DFT results

Task: estimate the r²SCAN+D3(BJ) result for Zr on the Y site (9-fold site) in Y2I3 (No. 12) (site fraction 1/12).
Answer: lattice parameter a 18.71 angstrom, unit-cell edge length b 4.044 angstrom, lattice parameter c 10.91 angstrom, mean dopant-site bond length (CN = 9) 3.320 angstrom and volume change per atom -0.818 %

Task: estimate the DFT-r2SCAN result for Ag on the In site (5-fold site) in SrMgIn3 (No. 119) (site fraction 1/15).
Answer: lattice parameter a 4.665 angstrom, lattice parameter c 12.67 angstrom, mean dopant-site bond length (CN = 5) 2.792 angstrom and volume change per atom -1.371 %

Q: What does DFT-r2SCAN give for TiSnS2Se2 (No. 44)?
A: The lattice parameter a is 7.154 angstrom, the unit-cell edge length b is 7.537 angstrom, the lattice parameter c is 10.56 angstrom, the ρ is 4.534 g/cm3, the avg. NN distance rNN is 2.518 angstrom and the closest atom–atom distance is 2.414 angstrom.

Task: estimate the DFT-r2SCAN result for Se substituting for S in YAsS (Pnma) (1 in 16).
Answer: lattice parameter a 17.05 angstrom, unit-cell edge length b 3.815 angstrom, lattice parameter c 3.854 angstrom, mean dopant-site bond length (CN = 5) 2.859 angstrom and volume change per atom 0.440 %

Task: estimate the DFT-r2SCAN result for Mn on the Cu site (site 1 of 3) in AuCu6Sn5 (No. 187) (site fraction 1/18).
Answer: lattice parameter a 4.093 angstrom, lattice parameter c 15.18 angstrom, mean dopant-site bond length (CN = 8) 2.701 angstrom and volume change per atom 0.762 %

Q: What does DFT-r2SCAN give for LiAg3Br4 (I-42m)?
A: The lattice parameter a is 6.146 angstrom and the lattice parameter c is 12.22 angstrom.

Q: What does DFT-r2SCAN give for Sr on the La site in LaIr2Al3 (No. 191) (site fraction 1/6)?
A: The lattice parameter a is 5.541 angstrom, the lattice parameter c is 4.082 angstrom, the mean dopant-site bond length (CN = 18) is 3.376 angstrom and the volume change per atom is 0.180 %.

Q: What does DFT-r2SCAN give for ordered Ta1.5Nb1.5Pt (No. 155)?
A: The lattice parameter a is 7.305 angstrom, the lattice parameter c is 8.968 angstrom, the ρ is 14.57 g/cm3, the avg. NN distance rNN is 2.653 angstrom and the mean separation ⟨d⟩ between platinum and its 12 closest neighbors is 2.890 angstrom.